Computed values

GdHO (space group F-43m, cubic), (111) facet by r2SCAN (remark: may be polar) => surface formation energy 1.11 J/m²
Mg3Rh2Cu2CdSb4 (space group P-4m2, tetragonal), (201) facet by r²SCAN+rVV10 => surface formation energy 1.15 J/m²
CuO (space group P-1, triclinic), (001) facet by r²SCAN+U+rVV10 => surface formation energy 0.59 J/m²
Ba2Pd3 (space group Cmce), (010) surface by r2SCAN => surface formation energy 0.59 J/m²
Ni2Pt3 (space group P4/m, tetragonal), (111) facet by r2SCAN => surface formation energy 1.92 J/m²
Cd3BeTe4 (space group Pmn21, orthorhombic), (210) facet by r²SCAN+rVV10 => surface formation energy 0.36 J/m²
KGd2H2S2 (space group P63/mmc, hexagonal), (0001) facet, another cut by r2SCAN => surface formation energy 0.90 J/m²
Ti2TaB4 (space group Imm2, orthorhombic), (112) facet by r2SCAN => surface formation energy 3.24 J/m²
LiSr3AlSb2Se2 (space group P21/c, monoclinic), (10-3) facet by r²SCAN+rVV10 => surface formation energy 0.52 J/m²
Y2Al2Si2As (space group R-3m), (01-15) surface by r²SCAN+rVV10 => surface formation energy 0.97 J/m²
Ba3FeSi2O8 (space group C2/m, monoclinic), (001) facet by r2SCAN (remark: perhaps lowered by a distortion) => surface formation energy 0.74 J/m²
BaSrGe (space group Pnma), (101) surface by r2SCAN => surface formation energy 0.57 J/m²